Simulation summary

FePd [R3̄m] by DFT (PBEsol) → volume 13.2 Å3/atom
Cu3Co [Imm2] by DFT-LDA → magnetization M 0.30 Bohr magnetons per atom
MgSnO₂ [P4/nmm] by SCAN → theoretical E_g 1.84 eV
SnGe₄Pb [P3m1] by DFT (PBE) → bulk modulus B 44 GPa